First-principles data

Within r²SCAN, a Ga atom (bonded to 4 O; to 5 O without the defect; 2.18 Å from the defect) at an O vacancy with one H 2.5 Å away (charge +1; as H on metal; the missing O was bonded to 3 Ga; the metals nearest to the vacant site are Ga at 1.8 Å, Ga at 2.2 Å, Ga at 2.3 Å, Zn at 2.8 Å and Ga at 3.1 Å) in amorphous In-Ga-Zn-O (In:Ga:Zn = 1:4:1) (remark: not checked against measurements; a learned potential made the glass; without the cell's charged background, about 0.2 eV higher per unit of positive charge; with the core hole its sign may differ) is found to have an initial-state Ga 1s binding-energy shift (relative to its element's mean in the defect-free film) of 0.26 eV and an initial-state Ga 1s binding-energy shift (relative to the same atom without the defect) of 0.32 eV. A Ga atom (bonded to 5 O; 2.18 Å from the defect) at an O vacancy holding one H (charge +1; as H on metal; the missing O was bonded to 2 Ga and 1 Zn; nearest metals Ga at 1.8 Å, Ga at 2.2 Å, Zn at 2.4 Å, Ga at 2.9 Å and Ga at 3.1 Å) in Ga-Zn-O in the amorphous phase (Ga:Zn at. ratio 5:1) was studied in r²SCAN (remark: not checked against measurements; a learned potential made the glass; without the cell's charged background, about 0.2 eV higher per unit of positive charge; with the core hole its sign may differ), where its initial-state Ga 1s binding-energy shift (relative to its element's mean in the defect-free film) equals 0.33 eV and its initial-state Ga 1s binding-energy shift (relative to the same atom without the defect) equals 0.34 eV.